| compound | space group | case | functional | remark | computed band gap [eV] |
|---|---|---|---|---|---|
| tetragonal C$_{5}$Si$_{4}$Sn | No. 119 | - | HSE06 | - | 1.98 |
| tetragonal Sn$_{5}$CdO$_{6}$ (tin cadmium oxide) | No. 99 | lattice fixed to that of Sn$_{5}$ZnO$_{6}$ | rev-vdW-DF2 | doubtful: so small a gap may close between the k-points | 0.04 |
| tetragonal Ba$_{2}$LaNbO$_{6}$ (barium lanthanum niobium oxide) | No. 123 | at 7.5 gigapascals | PBEsol | - | 0.00 |
| orthorhombic Pb$_{2}$BiTaO$_{6}$ (lead bismuth tantalum oxide) | No. 25 | - | LAK | - | 1.72 |
| monoclinic BiS$_{3}$Sb | No. 12 | - | HSE06 | - | 1.62 |
| monoclinic Mg$_{2}$CdZn$_{5}$O$_{8}$ (magnesium cadmium zinc oxide) | No. 8 | +1% (001) biaxial strain | HSE06 | - | 2.47 |
| Pb2YBiO6 | P4/mmm | - | PBE | - | 0.00 |
| CdI2-type iron(II) iodide | - | +3% (0001) biaxial strain | rev-vdW-DF2 | - | 0.00 |